{"compound": "Ca4RhAu3", "space_group": "R-3m", "system": "(10-10) surface, 7.2 Å film", "method": "DFT-PBEsol", "work function [eV]": 2.93}
{"compound": "BiNbO4 (bismuth niobium oxide)", "space_group": "Cmc21, No. 36", "method": "DFT (LDA)", "mean electron mass [electron masses]": 0.82}
{"compound": "Hf3S5Te", "space_group": "P3m1, No. 156", "system": "antimony atom occupying a tellurium lattice site, 1/4 substitution", "method": "rVV10", "substitution energy [eV]": 1.08}
{"compound": "PrFeSi (praseodymium iron silicide)", "space_group": "P4/nmm, No. 129", "system": "(100) facet, d_slab = 4.0 Å", "method": "PBEsol+SOC", "remark": "doubtful", "density of states within about 0.2 eV of the Fermi level [states/eV per atom]": 2.042, "largest spin moment on one atom [μB]": 1.706, "largest orbital moment on one atom, in size [μB]": 1.201}
{"compound": "Hf4PtSe6Te4", "space_group": "P3m1", "system": "neutral Hf vacancy (site 4 of 4), 45-atom cell", "method": "rev-vdW-DF2", "density of states within about 0.4 eV of the Fermi level [states/eV per atom]": 0.202}
{"compound": "Au5In2Sb2 (gold indium antimonide)", "space_group": "P-3m1, No. 164", "method": "DFT-HSE06", "density of states within about 0.2 eV of the Fermi level [states/eV per atom]": 0.374}
{"compound": "Cd5B3O9F", "space_group": "Cm, No. 8", "system": "neutral vacancy on the boron sublattice (site 2 of 2), 36-atom supercell, referenced to the pure elements", "method": "DFT (LDA)", "remark": "doubtful: it includes the strain energy of another functional's geometry", "defect formation energy [eV]": 8.24}
{"compound": "D019 MoIr3", "system": "indium atom occupying a molybdenum lattice site, 25% In-doped", "method": "DFT-PBEsol", "density of states within about 0.4 eV of the Fermi level [states/eV per atom]": 0.549}